DFT results

Within r2SCAN+rVV10 with HSE06 band edges, Co on Hf's site in 1T-HfS2 in P-3m1 (with the pure elements as reservoirs) (remark: not checked against measurements) is found to have a midgap formation energy of 5.22 eV and a favored charge state for the Fermi level at the gap center of -1 e.
Bi replacing Al in B3 aluminium phosphide (using elemental reference phases for the atomic chemical potentials) was studied in r2SCAN with HSE06 band edges (remark: not checked against measurements), where its midgap formation energy equals 3.11 eV and its favored charge state for the Fermi level at the gap center equals 1 e.
Re on Li's site in ferroelectric LiNbO3 in R3c (with the pure elements as reservoirs) was studied in rev-vdW-DF2 with HSE06 band edges (remark: not checked against measurements), where its midgap formation energy equals 1.68 eV and its favored charge state for the Fermi level at the gap center equals 4 e.
Within rev-vdW-DF2 with HSE06 band edges, Cd on Ba's site in tetragonal BaTiO3 in P4mm (with the pure elements as reservoirs) (remark: the perfect host is probably unstable at 0 K; not checked against measurements) is found to have a midgap formation energy of 5.31 eV and a favored charge state for the Fermi level at the gap center of 0.00 e.
Within rev-vdW-DF2 with HSE06 band edges, the point defect W(Al) in ordered AlSb₀.₁₂₅As₀.₈₇₅ in F4̄3m (an ordered alloy, on the 16e site with 3 As + 1 Sb neighbours at a mean 2.49 Å, with the pure elements as reservoirs) (remark: not checked against measurements) is found to have a midgap formation energy of 3.90 eV and a favored charge state for the Fermi level at the gap center of 1 e.
The point defect Pd(Si) in zircon (ZrSiO₄) (in the growth that favours it most, with chemical potentials relative to the elements of -0.08 eV for Pd and -7.11 eV for Si) was studied in r2SCAN with HSE06 band edges (remark: not converged with the cell's size; not checked against measurements), where its midgap formation energy equals 3.40 eV.
Within rev-vdW-DF2 with HSE06 band edges, P on Bi's site in rhombohedral Bi2Te3 in R-3m (with the pure elements as reservoirs) (remark: not checked against measurements) is found to have a midgap formation energy of 1.15 eV and a favored charge state for the Fermi level at the gap center of 0.00 e.
Within HSE06, interstitial K in 2H-MoSe2 in P63/mmc (with the pure elements as reservoirs) (remark: a lower state may be missing; not checked against measurements) is found to have a midgap formation energy of 1.19 eV, a favored charge state for the Fermi level at the gap center of 1 e and a formation energy in the +1 charge state with the Fermi level at the valence band maximum of 0.48 eV.
P on Se's site in rock-salt PbSe in Fm-3m (with the pure elements as reservoirs) was studied in HSE06 (remark: not checked against measurements), where its midgap formation energy equals 1.51 eV, its favored charge state for the Fermi level at the gap center equals -1 e and its formation energy in the -1 charge state with the Fermi level at the valence band maximum equals 1.87 eV.
Within rev-vdW-DF2 with HSE06 band edges, the point defect Auᵢ in alpha-calcium difluoride (with the pure elements as reservoirs) (remark: a lower state may be missing; not checked against measurements) is found to have a midgap formation energy of 5.43 eV and a favored charge state for the Fermi level at the gap center of 1 e.
Within r2SCAN+rVV10 with HSE06 band edges, Y on Sb's site in stibnite Sb2S3 in Pnma (on the 4c site with 5 S neighbours at a mean 2.70 Å, with the pure elements as reservoirs) (remark: a lower state may be missing; not checked against measurements) is found to have a midgap formation energy of -4.96 eV and a favored charge state for the Fermi level at the gap center of 0.00 e.
Within r2SCAN with HSE06 band edges, interstitial W in rhombohedral LaAlO3 in R-3c (with the pure elements as reservoirs) (remark: a lower state may be missing; an unsure finite-size correction; the guest may have taken a host atom's site; not checked against measurements) is found to have a midgap formation energy of 8.81 eV and a favored charge state for the Fermi level at the gap center of 5 e.
Within rev-vdW-DF2 with HSE06 band edges, the point defect Moᵢ in ordered Ga₀.₇₅Al₀.₂₅P in P4̄3m (an ordered alloy, with the pure elements as reservoirs) (remark: a lower state may be missing; not checked against measurements) is found to have a midgap formation energy of 3.42 eV and a favored charge state for the Fermi level at the gap center of 0.00 e.
Within rev-vdW-DF2 with HSE06 band edges, the point defect Auᵢ in ordered Mg₀.₂₅Zn₀.₇₅Se in P4̄3m (an ordered alloy, with the pure elements as reservoirs) (remark: a lower state may be missing; not checked against measurements) is found to have a midgap formation energy of 1.90 eV and a favored charge state for the Fermi level at the gap center of 1 e.
Interstitial Pd in zinc-blende ZnS in F-43m (with the pure elements as reservoirs) was studied in r2SCAN with HSE06 band edges (remark: a lower state may be missing; not checked against measurements), where its midgap formation energy equals 1.93 eV and its favored charge state for the Fermi level at the gap center equals 0.00 e.
Within rev-vdW-DF2 with HSE06 band edges, the point defect Cl(Te) in zincblende cadmium(II) telluride (with the pure elements as reservoirs) (remark: not checked against measurements) is found to have a midgap formation energy of -0.72 eV and a favored charge state for the Fermi level at the gap center of 1 e.